LDA predicts that a bilayer of HfSSe (Se-Hf-S from the bottom) on HfSSe (S-Hf-Se from the bottom) sliding from AbC AcB to AbC BaC stacking (site order: bottom to top, uppercase = anion) (remark: the same calculation in r2SCAN+rVV10 missed its lab check) has a width of a shear stacking boundary according to the Frenkel-Kontorova model of 4.31 nm. r2SCAN ΔSCF on r2SCAN+rVV10 geometries gives a C atom (in C13H17HfO; bonded to 3 C and Hf; one of 2 alike) of reacted Hf(MeCp)2Me(OMe) (split into C13H17HfO (on Mo and O) and CH3 (on Mo)) on p(2×1)-O/Mo(110) (0.5 ML, threefold hollow) (adsorbate coverage of 0.55 per nm²) (remark: not checked against measurements; other products may be lower) a core-level C 1s binding-energy shift (relative to C bonded to 3 C and Hf in gaseous Hf(MeCp)2Me(OMe), after adding the adsorbate-free surface's work function) of 0.06 eV, an initial-state part of the C 1s shift (relative to C bonded to 3 C and Hf in gaseous Hf(MeCp)2Me(OMe), after adding the adsorbate-free surface's work function) of 1.70 eV and a final-state (screening) part of the C 1s shift (relative to C bonded to 3 C and Hf in gaseous Hf(MeCp)2Me(OMe), after adding the adsorbate-free surface's work function) of -1.64 eV. optB88-vdW//rev-vdW-DF2 predicts that the elementary step AlI2* + * → AlI* + I* on Ni2Al3(10-11) with Al termination (remark: this method puts whole depositions too far uphill) has a reaction energy at infinite separation of the adsorbed species of -0.52 eV. PBEsol ΔSCF on r2SCAN+rVV10 geometries predicts that a surface Co atom (bonded to 9 Co, and to C of the adsorbate; 0.1 Å above the adsorbate-free surface's top heavy atom; one of 3 alike) beside intact adsorbed CO on bare Co(0001) (coverage 1.19 per nm²) (remark: its calibration, in a metal, may not carry over; about the mean of a spin-split line) has a Co 2p3/2 core-level binding energy (CLBE, Fermi-level reference, aligned to one measured peak) of 778.21 eV.